According to revPBE, ZrS in P4/nmm (-2.25% biaxial strain in the (001) plane) (remark: doubtful) has an energy relative to the unstrained cell of 14.46 meV/atom. At the GW (G0W0@PBEsol) level, Sc2O3 in P-3m1, trigonal shows a calculated smallest direct gap of 5.794 eV. In experiments on Sc2O3 (Ia-3), the band gap is 6.0 eV (approximate).